First-principles data

tetragonal TaSn2 [I4/mcm]
functional: r2SCAN
lattice constant a: 6.943 Å
lattice constant c: 5.547 Å
density: 10.39 g/cm³
mean distance to the nearest neighbour: 2.897 Å
mean distance from Sn to its 15 nearest neighbours: 3.367 Å

CaScLi2Ga2 [P-3m1], +4.5% biaxial strain in the (0001) plane
functional: r2SCAN
lattice constant a: 4.735 Å
lattice constant c: 6.847 Å
density: 2.977 g/cm³
mean distance to the nearest neighbour: 2.893 Å
shortest distance from Li to its first shell of neighbours: 2.737 Å
longest distance from Li to its first shell of neighbours: 3.372 Å